Formula, Case, Functional, Remark, Result
amorphous-phase InGaZnO4, "Zn atom (bonded to 4 O at 1.87 to 2.04 Å), no defects, quench #7", r2SCAN with semicore states, such values missed their lab check; a learned potential made the glass, QCC C_Q for Zn-67 -24.4 MHz
amorphous 1:1:2 indium-gallium-zinc oxide, "Zn atom (bonded to 4 O; 3.63 Å from the defect) at interstitial H (charge -1; as a hydroxyl; nearest metals Ga at 2.5 Å, Zn at 2.8 Å, In at 2.9 Å, Ga at 3.0 Å and Zn at 3.3 Å)", HSE06 on r2SCAN geometries, "such values missed their lab check; a learned potential made the glass; metals trap two of the electrons, and in HSE06 such forms are almost never as stable as charge +1; includes a lasting rearrangement of the glass", QCC C_Q for Zn-67 27.1 MHz
In-Zn-O in the amorphous phase (In:Zn at. ratio 1:1), "Zn atom (bonded to 4 O at 1.89 to 2.04 Å) (the lower in coupling of 2 such), no defects, quench #1", LAK on r2SCAN geometries, such values missed their lab check; a learned potential made the glass, QCC C_Q for Zn-67 -23.9 MHz
amorphous 5:1:6 indium-gallium-zinc oxide, "Zn atom (bonded to 4 O; 2.76 Å from the defect) at an O vacancy (charge 0; the missing O was bonded to 1 In, 1 Ga and 2 Zn; nearest metals Ga at 1.5 Å, In at 2.0 Å, Zn at 2.1 Å, Zn at 2.8 Å and Zn at 2.9 Å)", HSE06 on r2SCAN geometries, "such values missed their lab check; a learned potential made the glass; the sign means little, as η is near 1", QCC C_Q for Zn-67 23.4 MHz
amorphous In-Zn oxide (In:Zn = 1:3), "Zn atom (bonded to 3 O and 1 H; to 4 O without the defect; 1.66 Å from the defect) at an O vacancy holding one H (charge +1; as H on metal; the missing O was bonded to 1 In and 3 Zn; nearest metals Zn at 1.7 Å, In at 2.1 Å, Zn at 2.2 Å, Zn at 2.5 Å and Zn at 3.1 Å)", HSE06 on r2SCAN geometries, such values missed their lab check; a learned potential made the glass, QCC C_Q for Zn-67 15.2 MHz
amorphous 4:2:3 indium-gallium-zinc oxide, "Zn atom (bonded to 5 O; 3.64 Å from the defect) at an O vacancy holding two H (charge +2; as one H on metal and a hydroxyl; the missing O was bonded to 4 In; nearest metals In at 2.1 Å, In at 2.3 Å, In at 2.6 Å, In at 2.6 Å and In at 3.3 Å)", HSE06 on r2SCAN geometries, such values missed their lab check; a learned potential made the glass, QCC C_Q for Zn-67 8.6 MHz
amorphous 1:3:2 indium-gallium-zinc oxide, "Zn atom (bonded to 4 O; 2.92 Å from the defect) at interstitial H (charge -1; as a hydroxyl; nearest metals Ga at 2.3 Å, Zn at 2.6 Å, Ga at 2.7 Å, Zn at 2.9 Å and Zn at 3.3 Å)", r²SCAN, "such values missed their lab check; a learned potential made the glass; metals trap two of the electrons, and in HSE06 such forms are almost never as stable as charge +1", QCC C_Q for Zn-67 16.3 MHz; asymmetry η_Q of the quadrupole coupling tensor 0.38
amorphous 2:1:2 indium-gallium-zinc oxide, "Zn atom (bonded to 5 O; 2.95 Å from the defect) at an O vacancy holding one H (charge +1; as H on metal; the missing O was bonded to 2 Ga and 1 Zn; nearest metals Ga at 1.8 Å, Zn at 2.1 Å, Ga at 2.3 Å, Zn at 2.9 Å and In at 3.2 Å)", HSE06 on r2SCAN geometries, such values missed their lab check; a learned potential made the glass, QCC C_Q for Zn-67 -18.8 MHz
amorphous 2:1:1 indium-gallium-zinc oxide, "Zn atom (bonded to 4 O; 3.01 Å from the defect) at an O vacancy holding one H (charge +1; as H on metal; the missing O was bonded to 1 Ga and 2 Zn; nearest metals Ga at 1.9 Å, Zn at 2.0 Å, Zn at 2.8 Å, Zn at 3.0 Å and Zn at 3.3 Å)", LAK on r2SCAN geometries, such values missed their lab check; a learned potential made the glass, QCC C_Q for Zn-67 -19.2 MHz
amorphous 1:1:4 indium-gallium-zinc oxide, "Zn atom (bonded to 3 O; to 4 O without the defect; 2.32 Å from the defect) at an O vacancy holding two H (charge +2; as one H on metal and a hydroxyl; the missing O was bonded to 4 Zn; nearest metals Zn at 2.0 Å, Zn at 2.3 Å, Zn at 2.3 Å, Zn at 2.3 Å and Zn at 3.5 Å)", LAK on r2SCAN geometries, such values missed their lab check; a learned potential made the glass, QCC C_Q for Zn-67 56.5 MHz
In-Zn-O in the amorphous phase (In:Zn at. ratio 2:1), "Zn atom (bonded to 4 O and 1 H; to 5 O without the defect; 1.74 Å from the defect) at interstitial H (charge -1; as H on metal; nearest metals Zn at 1.6 Å, Zn at 1.7 Å, In at 3.0 Å, Zn at 3.3 Å and In at 3.4 Å)", HSE06 on r2SCAN geometries, such values missed their lab check; a learned potential made the glass; usually not the lowest form at this charge, QCC C_Q for Zn-67 12.5 MHz
amorphous In-Zn oxide (In:Zn = 5:1), "Zn atom (bonded to 4 O at 1.93 to 2.04 Å), defect-free, quenched sample 1", LAK on r2SCAN geometries, "such values missed their lab check; a learned potential made the glass; the sign means little, as η is near 1", QCC C_Q for Zn-67 23.8 MHz
Ga-Zn-O in the amorphous phase (Ga:Zn at. ratio 1:1), "Zn atom (bonded to 4 O; 3.70 Å from the defect) at an O vacancy holding two H (charge +2; as one H on metal and a hydroxyl; the missing O was bonded to 2 Ga and 1 Zn; nearest metals Ga at 1.7 Å, Ga at 2.1 Å, Zn at 2.2 Å, Zn at 3.3 Å and Zn at 3.5 Å)", LAK on r2SCAN geometries, such values missed their lab check; a learned potential made the glass, QCC C_Q for Zn-67 24.2 MHz
Ga-Zn-O in the amorphous phase (Ga:Zn at. ratio 1:5), "Zn atom (bonded to 4 O; 3.60 Å from the defect) at an O vacancy (charge 0; the missing O was bonded to 4 Zn; nearest metals Zn at 1.5 Å, Zn at 1.6 Å, Zn at 2.3 Å, Zn at 2.4 Å and Zn at 3.6 Å)", r²SCAN, "such values missed their lab check; a learned potential made the glass; the sign means little, as η is near 1", QCC C_Q for Zn-67 20.3 MHz; asymmetry η_Q of the quadrupole coupling tensor 0.99
amorphous Ga-Zn oxide (Ga:Zn = 1:2), "Zn atom (bonded to 4 O; 3.67 Å from the defect) at interstitial H (charge -1; as H on metal; nearest metals Zn at 1.6 Å, Zn at 1.8 Å, Ga at 2.8 Å, Ga at 2.9 Å and Ga at 3.1 Å)", r²SCAN, "such values missed their lab check; a learned potential made the glass; usually not the lowest form at this charge; the sign means little, as η is near 1", QCC C_Q for Zn-67 6.1 MHz; asymmetry η_Q of the quadrupole coupling tensor 0.99
amorphous In-Ga-Zn oxide (In:Ga:Zn = 1:3:6), "Zn atom (bonded to 4 O; 3.61 Å from the defect) at an O vacancy (charge 0; the missing O was bonded to 1 Ga and 3 Zn; nearest metals Zn at 1.5 Å, Zn at 1.6 Å, Zn at 1.9 Å, Ga at 2.6 Å and Zn at 3.1 Å)", r²SCAN, such values missed their lab check; a learned potential made the glass; includes a lasting rearrangement of the glass, QCC C_Q for Zn-67 28.9 MHz; asymmetry η_Q of the quadrupole coupling tensor 0.58
In-Zn-O in the amorphous phase (In:Zn at. ratio 1:2), "Zn atom (bonded to 4 O at 1.95 to 2.00 Å) (the lower in coupling of 2 such), no defects, quench #1", r²SCAN, such values missed their lab check; a learned potential made the glass, QCC C_Q for Zn-67 -13.4 MHz; asymmetry η_Q of the quadrupole coupling tensor 0.42
amorphous 5:1:3 indium-gallium-zinc oxide, "Zn atom (bonded to 5 O; 3.82 Å from the defect) at an O vacancy holding two H (charge +2; as one H on metal and a hydroxyl; the missing O was bonded to 3 In and 1 Ga; nearest metals Ga at 1.8 Å, In at 2.3 Å, In at 2.3 Å, In at 2.3 Å and In at 3.5 Å)", HSE06 on r2SCAN geometries, such values missed their lab check; a learned potential made the glass, QCC C_Q for Zn-67 -6.8 MHz
amorphous 2:2:1 indium-gallium-zinc oxide, "Zn atom (bonded to 4 O at 1.92 to 2.03 Å), no defects, quench #8", HSE06 on r2SCAN geometries, such values missed their lab check; a learned potential made the glass, QCC C_Q for Zn-67 16.1 MHz
amorphous 3:1:1 indium-gallium-zinc oxide, "Zn atom (bonded to 4 O; 3.78 Å from the defect) at an O vacancy holding two H (charge +2; as one H on metal and a hydroxyl; the missing O was bonded to 3 In and 1 Ga; nearest metals Ga at 1.7 Å, In at 2.3 Å, In at 2.6 Å, In at 2.9 Å and In at 3.3 Å)", HSE06 on r2SCAN geometries, such values missed their lab check; a learned potential made the glass, QCC C_Q for Zn-67 -31.2 MHz
amorphous 1:2:1 indium-gallium-zinc oxide, "Zn atom (bonded to 4 O; 2.92 Å from the defect) at interstitial H (charge +1; as a hydroxyl; nearest metals Ga at 2.4 Å, Ga at 2.4 Å, Zn at 2.4 Å, Ga at 2.7 Å and Zn at 2.9 Å)", HSE06 on r2SCAN geometries, such values missed their lab check; a learned potential made the glass, QCC C_Q for Zn-67 -22.0 MHz
amorphous 2:3:1 indium-gallium-zinc oxide, "Zn atom (bonded to 5 O; 3.86 Å from the defect) at an O vacancy holding one H (charge -1; as H on metal; the missing O was bonded to 1 In, 2 Ga and 1 Zn; nearest metals Zn at 1.5 Å, Ga at 1.8 Å, Ga at 2.1 Å, Zn at 2.6 Å and In at 3.6 Å)", LAK on r2SCAN geometries, "such values missed their lab check; a learned potential made the glass; metals trap two of the electrons, and in HSE06 such forms are almost never as stable as charge +1; the sign means little, as η is near 1", QCC C_Q for Zn-67 18.8 MHz